Calculated properties

Formula	Symmetry	Method	Result
Fe₂RuZnN	No. 123	r2SCAN+SOC	m_orb(Fe) for M ∥ c 0.045 Bohr magnetons; local orbital moment on Fe for spin quantisation along the a axis 0.050 Bohr magnetons
NaPbMnCl₆	No. 5	r2SCAN+SOC	orbital contribution to the Mn magnetic moment with spins oriented along [1 0 −0.94] -0.006 Bohr magnetons; μ_orb of Mn (spins ∥ b) 0.004 Bohr magnetons